Computed values

* interstitial-type O defect near the boundary of non-crystalline HfO2 on non-crystalline Al2O3, 0.9 Å deep in the amorphous Al2O3 measured from interface #2, number of bonds: 2 to O for charge +2 e, 2 to Al and 2 to Hf for charge -2 e: HSE06 (remark: one site in one model; the defect moves or rebonds away from this site; not converged with the cell's size; its depth differs with its charge; this method missed its lab check) effective correlation energy U (charge +1) -0.69 eV
* amorphous SiBCN containing 8 atomic percent hydrogen (modeled as Si28B24N54C8H10), reaction B-C + CH3OH → B-OCH3 + H-C of one molecule with one B-C bond, at one 1.6 Å bond picked as typical, with the attacked B bonded to 2 N and 1 C, and the leaving C to 2 B and 2 Si at angles of 92°, 118° and 121° to the bond, with the molecule beside it, before it reacts: r2SCAN+rVV10 (remark: the glass is a bond-switching model; other bonds change too) Bader charge of the attacked B 2.13 e, Bader charge of the leaving C -2.62 e, Bader charge of the molecule's O -1.27 e, Bader charge of the transferred H 0.65 e
* ordered Hf0.5Zr0.5O2 [No. 7], substitutional Mn on the Hf site, polar orthorhombic phase, Hf and Zr in alternate (001) planes, charge +1, spin 2, about C1 symmetry, nucleus: Hf with 7 O at 2.02 to 2.35 Å, 3.32 Å from the atom with the most spin: r2SCAN on HSE06 geometries (remark: hardly checked against measurements for such a metal; a state with opposed spins is lower; the ground state is unsure; the isotropic part lacks core polarization) isotropic ¹⁷⁷Hf hyperfine coupling a 2.71 MHz, axial ¹⁷⁷Hf hyperfine coupling b (A∥ = a + 2b) 0.26 MHz
* carbon-doped oxide (SiCOH) with one CH3 per Si (amorphous Si22C22O33H66 model), one Cl2 molecule, at the migration bottleneck of one glass model, centred 1.09 Å from the nearest atom before gas insertion, tightest contact 2.66 Å from guest Cl to host H: r2SCAN+rVV10 (remark: the glass is a bond-switching model; for the intact gas, which may also react with the glass; a lower path may be missing) length of the hop over the barrier 2.8 Å, largest net move of an atom of the glass in the hop over the barrier 2.0 Å, barrier of that single hop from its shallower side (at coarser settings) 0.17 eV, barrier of that single hop from its deeper side (at coarser settings) 0.73 eV
* Hf(CH3NCH2)(N(CH3)2)2Cp adsorbed on Hf/N-terminated HfN(100): rev-vdW-DF2 (remark: some starts fell apart, so it may be short-lived) shortest bond from adsorbate Hf to surface N 2.22 Å, shortest bond from adsorbate Hf to surface Hf 3.18 Å, shortest bond from adsorbate C to surface Hf 2.45 Å, shortest bond from adsorbate N to surface Hf 2.29 Å, longest Hf-C bond length within the adsorbate 2.75 Å, longest Hf-N bond length within the adsorbate 2.40 Å
* bilayer with ZrSe2 below and ZrSSe above, AbC CaB stacking, ZrSSe layered Se-Zr-S from the bottom, stacking sequence read from the bottom up, capital letters denote anions, lattice-matched by strain: LDA (remark: not checked against measurements; rough, as the gap is nearly or fully closed) energy relative to AbC AbC stacking 96.37 meV per unit cell, interlayer spacing between the facing atomic planes 3.452 Å, electrostatic potential step (vacuum above minus below) 96.5 mV
* a-In–Ga–Zn–O with cation ratio In:Ga:Zn = 1:1:4, O atom (bonded to 1 In and 3 Zn; 3.95 Å from the defect) at interstitial H (charge +1; as a hydroxyl; nearest metals Zn at 2.3 Å, Ga at 2.6 Å, Ga at 2.7 Å, In at 2.9 Å and Zn at 2.9 Å): r2SCAN (remark: such values missed their lab check; a learned potential made the glass) quadrupole coupling C_Q of ¹⁷O 2.73 MHz, field-gradient asymmetry η 0.03
* amorphous SiOCN containing 11 atomic percent hydrogen (modeled as Si40O40N18C10H14), reaction Si-C + CH3OH → Si-OCH3 + H-C of one molecule with one Si-C bond, one typical site, d(Si–C) = 1.86 Å, ∠Si–C–X = 109°, 110° and 112° to this bond, attacked Si coordination 2 O + 1 N + 1 C, leaving C coordination 2 H + 2 Si: r2SCAN+rVV10 (remark: the glass is a bond-switching model; other bonds change too) zero-point correction to the reaction energy (from the free gas and the empty glass) 0.12 eV
* germanium vacancy close to the interface between SiO2 and Si0.75Ge0.25(001) strained to the Si lattice constant, depth in Si0.75Ge0.25 = 2.1 Å relative to interface 1, first-shell neighbours 1×Ge, 3×Si: HSE06 (remark: one site in one model; the defect moves or rebonds away from this site; includes a wider rearrangement of the stack; its rebonding leaves an atom further out short of a bond; this method missed its lab check) effective correlation energy U (charge 0) 0.65 eV, effective correlation energy U (charge -1) 0.67 eV
* Sr5Sn4O13 in the Ruddlesden-Popper structure, unstressed polar Cmc2₁ phase, ideal Ruddlesden-Popper axes with a ≤ b: PBEsol (remark: the same calculation in PBEsol on the r2SCAN+rVV10 structure missed its lab check) optical permittivity along a 4.33, optical permittivity along b 4.33, optical permittivity along c 4.29
* adsorbate-free In0.5Ga0.5As(110), etch step ClF3(g) → ClF (near the surface, with no covalent bond to it) + F (on 1 As) + F (on 1 In) (ClF3 breaking its Cl-F bond), cell area 1.46 nm²: HSE06-D3(BJ)//r2SCAN+rVV10 (remark: not checked against measurements; the alloy is an ordered stand-in) adsorption energy before reaction (negative if bound) -0.16 eV
* ruthenium metal (Ru) [No. 194], pair of substitutional titanium (replacing ruthenium) and interstitial hydrogen atoms, cell with 96 lattice sites, defect–defect distance 3.29 Å, 3 bridging host atoms, H 6-fold coordinated to Ru: PBEsol on rescaled r2SCAN geometries (remark: not checked against measurements) binding energy (positive if they attract) 0.053 eV
* on-surface decomposition of Al(CH3CH(CH2)CH3)2Cl* to Al(CH3CH(CH2)CH3)2* and Cl* on D0₂₃ ZrAl3(110) with Al termination: RPBE//rev-vdW-DF2 (remark: this method puts whole depositions too far uphill) reaction energy (each species adsorbed separately) -0.24 eV
* (101) surface of α-cristobalite SiO2 with 4.9 Q³ silanols/nm², band of the bend of OH bonded to Si (mixed with the Si-O stretch of OH bonded to Si; motion of the slab's own bonds; the lower in wavenumber of 2 such; one mode per cell) at the reacting site before the step O-SiMe3* + Sn(NMe2)4 → O-Sn(NMe2)3* + SiMe3(NMe2) (earlier: SiMe3(NMe2) binds at O-H and loses NMe2 as HNMe2), 1.6 nm² surface cell: rev-vdW-DF2 (remark: not checked against measurements) infrared intensity (per cell, field normal to the surface) 0.3 km/mol
* barium titanium oxide (BaTiO3) [No. 99], tetragonal perovskite, uniaxial tension along [111], other stresses relaxed: r2SCAN (remark: in r2SCAN the structure is unstable, or nearly so, even before it's strained) transverse strain (along [1-10], at 1% tensile strain) 1.1 %, transverse strain (along [1-10], at 1.38% tensile strain) 1.1 %, transverse strain (along [1-10], at 1.75% tensile strain) 1.0 %, transverse strain (along [1-10], at 2.5% tensile strain) 1.0 %, transverse strain (along [1-10], at 5% tensile strain) 0.9 %, transverse strain (along [1-10], at 7.5% tensile strain) 1.0 %
* Nb [Im-3m], Ta-O pair (Ta on Nb's site and interstitial O), 108-site supercell, 3.69 Å apart, sharing 2 host neighbours, O beside 6 Nb: RPBE on rescaled r2SCAN geometries (remark: not checked against measurements) binding energy (positive if they attract) 0.000 eV